Calculated properties

Crystal & Symmetry & System & Theory & Remark & Result \\
\hline
AlBN2 & - & (11-20) film, ca. 7 Å thick, outermost nitrogen exchanged for arsenic & HSE06@PBE & - & calculated smallest direct gap 2.681 eV \\
KPSn & P63mc, no. 186 & neutral K vacancy defect, 24-atom host supercell, chemical potentials taken from the elemental phases & DFT-LDA & doubtful: it includes the strain energy of another functional's geometry & formation energy E_f 1.96 eV \\
AuCuSn2 & P-6m2 & (11-20) surface, 4.3 Å film & DFT (PBEsol) & doubtful: it includes the strain energy of another functional's geometry & surface energy σ 0.94 J/m² \\
AlCd3GaO8Sn & Cm, no. 8 & - & PBE0@PBE & - & calculated E_gap 2.77 eV \\
GeSi5N8 & Pm & O substituting for N (site 6 of 8), 1 in 24 & hybrid DFT (HSE06) & doubtful & net magnetic moment of the simulation cell (spin only) 0.000 μ_B; largest on-site spin moment 0.000 μ_B \\
NiPtSi2 & Pmc21, no. 26 & neutral Ni vacancy defect, 32-atom host supercell, chemical potentials taken from the elemental phases & AM05 & doubtful: it includes the strain energy of another functional's geometry & formation energy E_f 1.98 eV \\
wurtzite BP & P63mc, no. 186 & (11-20) facet, film thickness 9.5 Å & DFT-LDA & - & mean distance to the closest neighbouring atom 1.896 Å; film thickness measured between the outermost atomic centers 7.987 Å; minimum distance between any two atoms 1.843 Å \\
As4PSb3 & R3m, no. 160 & - & SCAN & - & calculated E_gap 0.00 eV \\
KAg3H2N2 & R3m & - & DFT (r2SCAN) & doubtful: it includes the strain energy of another functional's geometry & enthalpy of formation 0.59 eV per atom \\
Pt3Se2Te4 & Cm, no. 8 & Bi substituting for Te (site 1 of 4), Bi doping level: 12.5% & DFT (PBEsol) & - & electronic density of states near the Fermi level (within about 0.4 eV) 0.332 states/eV per atom \\
S3SiSn & R3c, no. 161 & - & DFT (PBEsol) & - & directionally averaged hole effective mass (harmonic mean) 0.329 m_0 \\
half-Heusler TiPtGe & F-43m & neutral Ti-on-Pt antisite, 48-atom cell, from the pure elements & MACE-MPA-0 (machine-learned potential) & - & formation energy E_f 3.48 eV \\
Si & - & (001) facet, H-capped slab of thickness 10.9 Å & WC & doubtful: it includes the strain energy of another functional's geometry & E_surf with the bulk solid and H2 molecules as reference states 0.478 J/m² \\
chalcopyrite GeP2Zn & - & (110) facet, film thickness 5.8 Å & HSE06@PBE & - & ionization energy 5.88 eV \\
Ga3Zr & - & (100) film, ca. 10 Å thick, outermost gallium exchanged for aluminum & DFT (PBEsol) & - & mean distance to the closest neighbouring atom 2.732 Å; thickness excluding van der Waals radii 7.902 Å; shortest interatomic distance between a substituted site and the remainder of the film 2.700 Å \\
GeN2Zn & R3m, no. 160 & (11-20) facet, film thickness 8.1 Å & DFT-LDA & - & ionization energy 5.76 eV \\